Computed values

compound; symmetry; case; functional; result
CaO; P63/mmc; -; DFT-r2SCAN; "unit-cell parameter a 3.981 Å; lattice parameter c 4.770 Å"
InGa5P6; P2, no. 3; neutral In-on-Ga antisite (In_Ga) (site 2 of 3), 24-atom cell; M05; "calculated largest gap near EF 2.927 eV; calculated HOMO-LUMO energy gap ΔEHL 2.927 eV"